Computed values

Calculations on decohesion at a (111) layer of copper atoms substituting for platinum in Pt [Fm-3m] (1 Cu per 4 primitive in-plane unit cells (planar density 3.72 × 10¹⁴ cm⁻²), electrically neutral cell, fracture plane between layers initially 2.27 Å apart) with DFT-r2SCAN (remark: not checked against measurements; a lower, probably false magnetic state was set aside) yield a change in rigid work of separation per Cu atom relative to the pure crystal of 0.44 eV, a peak tensile stress in unrelaxed cleavage of 28.9 GPa and a relative shift of the maximum traction from the pure-crystal value of 5.8 %.